## Cs2LiRhF6 in Fm-3m
PET-MAD-S 1.6 (machine-learned potential) results
remark: without LO-TO splitting
top optical phonon: 480 cm⁻¹